First-principles data

Calculations on interstitial C in RuO2 (space group P42/mnm) (another low site, C next to 3 O, host Ru displaced off the lattice sites, 1.12 Å from the nearest ideal Ru site) with RPBE on rescaled r2SCAN geometries (remark: not checked against measurements; run without spin, though r2SCAN would give the crystal moments) yield a relative energy E<sub>rel</sub> with respect to the site most favoured by r2SCAN (C with 4 neighbouring O, no zero-point correction) of 0.00 eV.
With RPBE on rescaled r2SCAN geometries, we obtain for the F<sub>i</sub> defect in tetragonal TiTaN<sub>2</sub> (space group I4<sub>1</sub>/amd, tetragonal) (another low-energy site, F coordinated by 2 Ti, 1 Ta and 4 N, host N displaced off its lattice sites, 0.78 Å from the nearest ideal N site) (remark: not checked against measurements; the real crystal is probably full of vacancies, unlike this ideal one) an energy above the r2SCAN-preferred site, which has F next to 1 Ti, 2 Ta and 4 N with host N pushed off the lattice sites, without zero-point energy of -0.02 eV.
With r2SCAN+rVV10 on rescaled r2SCAN geometries, we obtain for the O<sub>i</sub> defect in hexagonal VSi<sub>2</sub> (vanadium disilicide) (space group P6<sub>2</sub>22, hexagonal) (another low-energy site, O with 2 Si and 2 V neighbors, 1.66 Å from the nearest ideal Si lattice position) (remark: not checked against measurements) a relative energy E<sub>rel</sub> with respect to the site most favoured by r2SCAN (O with 2 Si and 2 V neighbours, no zero-point correction) of 0.12 eV.
Calculations on the B<sub>i</sub> defect in orthorhombic Ni<sub>2</sub>Si (dinickel silicide) (space group Pnma, orthorhombic) (another low-energy site, B coordinated by 6 Ni and 3 Si, 1.30 Å from the closest ideal Si lattice site) with r2SCAN+rVV10 on rescaled r2SCAN geometries (remark: not checked against measurements) yield a relative energy E<sub>rel</sub> with respect to the site most favoured by r2SCAN (B with 5 Ni and 3 Si neighbours, no zero-point correction) of 0.08 eV.